First-principles data

CaBiSbO4 (C2/m), 2 + 2 superlattice
functional: HSE06
median energy of the optical transitions: 7.298 eV

rutile TiO2 (P42/mnm)
functional: HSEsol
median energy of the optical transitions: 6.643 eV

SnGeO4 (Cmmm)
functional: HSE06
median energy of the optical transitions: 11.86 eV

Ba2ZnHgO4 (P21/m), 2 + 2 superlattice
functional: HSE06
median energy of the optical transitions: 8.722 eV

BaMg2Sb2 (I4/mmm)
functional: PBE0
median energy of the optical transitions: 4.464 eV

zinc metasilicate (ZnSiO3) (R3c)
functional: r2SCANh
median energy of the optical transitions: 13.83 eV

Cd2OTe (I-42d)
functional: TASK
median energy of the optical transitions: 5.281 eV

CaMgPN3 (Cm), 2 + 2 superlattice
functional: r2SCAN
median energy of the optical transitions: 8.843 eV